Sc5Si3 (space group P63/mcm, no. 193), substitutional magnesium impurity at the scandium site (MgSc) (15-fold site), 1 of 20 replaced; r²SCAN; density of states within about 0.4 eV of the Fermi energy: 0.588 states/eV per atom
Zn4NiP7 (space group P1), close pair; SG4 (remark: doubtful: it includes the strain energy of another functional's geometry); E_int of the pair (< 0 for attraction): -2.211 eV
SnPd6La2 (space group P-3m1, no. 164); PET-OMAD-S (machine-learned potential) (remark: without LO-TO splitting); highest Γ-point phonon frequency: 225 cm-1
La2Mg (space group P4/mmm, no. 123); PET-OMat-S (machine-learned potential); V/N: 33.5 Å3/atom
marshite (CuI), (1 1 0) surface, 6.3 Å slab; BLYP; electron affinity: 3.03 eV; vs experiment: CuI (F-43m): electron affinity 3 eV
CsO (space group Cmce, no. 64), (1 1 0) surface, 8.0 Å slab; HSE06; electron affinity: 0.67 eV
PdRhScY (space group Imm2, no. 44); HSE06; V/N: 19.0 Å3/atom
ordered In0.5Ga0.5Te, neutral tellurium on the gallium site (TeGa) in a sheet, periodic cell with 36 atoms; HSE06; theoretical widest DOS gap near the Fermi level EF: 0.639 eV; theoretical ε(lowest unoccupied) − ε(highest occupied): 0.000 eV
GaRuSr4O8 (space group Cmmm, no. 65), neutral strontium self-interstitial (Sr_i), 28-site supercell, all Δμ = 0 relative to the elemental phases; optB86b-vdW (remark: not the ground state; doubtful: it includes the strain energy of another functional's geometry); energy of formation: 1.40 eV
VAgO3 (space group P1, no. 1), substitutional zinc impurity at the silver site (Zn_Ag) (site 2 of 4), 1 of 8 replaced; GAM; theoretical widest DOS gap near the Fermi level EF: 1.426 eV; theoretical ε(lowest unoccupied) − ε(highest occupied): 0.159 eV
Ti2MgC (space group P63/mmc, no. 194); PBEsol; density of states within about 0.2 eV of the Fermi energy: 0.763 states/eV per atom; arithmetic mean of the Voigt and Reuss shear moduli: 36.04 GPa; VRH Young's modulus: 96.73 GPa; elastic constant C11: 234.9 GPa; elastic constant C12: 74.72 GPa; elastic constant C13: 31.45 GPa
RhLaBa2O6 (space group Fm-3m, no. 225), (1 1 0) surface, 6.0 Å slab; MACE-MPA-0 (machine-learned potential); surface energy: 0.96 J/m2
Sn2CaS5 (space group Pmmn, no. 59), 2D form, 3-layer; LDA; electron affinity: 5.34 eV
AuPd4Ca5 (space group P4/mmm, no. 123), (1 1 0) surface, 9.9 Å slab; PBEsol; density of states within about 0.2 eV of the Fermi energy: 0.367 states/eV per atom
Nb4SiC2P (space group P-6m2); r²SCAN; density of states within about 0.4 eV of the Fermi energy: 0.314 states/eV per atom
CoMn2S6 (space group C2/m, no. 12); HSE06; magnetization M: 0.57 Bohr magnetons per atom